hematite (Fe2O3) by DFT-PBEsol (remark: doubtful: the run may have ended in a false, metastable or unconverged electronic or spin state) -> formation enthalpy -1.31 eV per atom [measured: formation enthalpy -1.71 eV/atom (dehydrated at 400 C)]
In6Ti5 in C2/m, No. 12, vanadium replacing Ti (site 2 of 3), 1/15 substitution by DFT-PBEsol -> lattice constant a 8.470 Å, cell length b 13.13 Å, c 4.502 Å, mean distance between the dopant and its 10 nearest neighbours 2.857 Å, volume change per atom -0.335 %
La2MgSn8 in Cmmm, No. 65, Sb replacing Sn (site 2 of 3), 1/24 substitution by DFT-HSE06 -> substitution energy E_sub -0.15 eV
AsC2InV4 in P-6m2, No. 187, (11-20) slab, 4.5 Å thin film by DFT-HSE06 -> density of states N(E) averaged over approximately E_F ± 0.2 eV 0.295 states/eV per atom
Al6As2P3Sb in Cm, No. 8, neutral Al vacancy (site 1 of 6), cell size N_atoms = 36 by DFT-r2SCAN -> average outward movement of the atoms coordinating the defect site -0.477 Å, maximum host-atom displacement Δr_max 2.018 Å
CuInPd2Sc4 in R-3m, No. 166, (10-10) slab, 6.8 Å thin film by HSE12 -> electron work function 3.42 eV
AuLaPdSn2 in P4/nmm, No. 129, (100) slab, 9.2 Å thin film by HSE12 -> calculated energy band gap 0.00 eV
Al2In4Sr3 in C2/m, No. 12, (010) slab, 7.3 Å thin film by DFT-r2SCAN -> calculated energy band gap 0.00 eV